Computed values

SCAN+rVV10 predicts that the (101) surface of TaAl (I41/amd) (10.7 Å film) has a mean density of states in a window of roughly ±0.2 eV centred on EF of 0.611 states/eV per atom. HSE06 hybrid DFT gives Hf4C2AsSe (P-6m2) a mean density of states in a window of roughly ±0.2 eV centred on EF of 0.269 states/eV per atom. r2SCAN meta-GGA gives the Pt₃Au (110) surface (#47) (slab thickness = 9.1 Å) a mean density of states in a window of roughly ±0.2 eV centred on EF of 1.385 states/eV per atom. DFT-LDA gives the Sr₂IrAuIn₄ (010) surface (#38) (slab thickness = 9.0 Å) a mean density of states in a window of roughly ±0.2 eV centred on EF of 0.579 states/eV per atom. r²SCAN+SOC gives the (10-10) surface of Ag5Al (P-3m1) (10.0 Å film) a mean density of states in a window of roughly ±0.2 eV centred on EF of 0.278 states/eV per atom. DFT-LDA predicts that the rock-salt AmP (001) surface (slab thickness = 11.2 Å) has a mean density of states in a window of roughly ±0.2 eV centred on EF of 1.574 states/eV per atom, a spin polarization near the Fermi level of 98.75 % and a highest spin magnetic moment among all atomic sites of 5.775 Bohr magnetons. vdW-DF-cx predicts that the Zr₃CoGe₂ (100) surface (#62) (slab thickness = 10.6 Å) has a mean density of states in a window of roughly ±0.2 eV centred on EF of 0.743 states/eV per atom. DFT (PBEsol) gives the (100) surface of VRu4Ge3 (I4/mmm) (8.4 Å film) a mean density of states in a window of roughly ±0.2 eV centred on EF of 0.420 states/eV per atom and a highest spin magnetic moment among all atomic sites of 0.000 Bohr magnetons.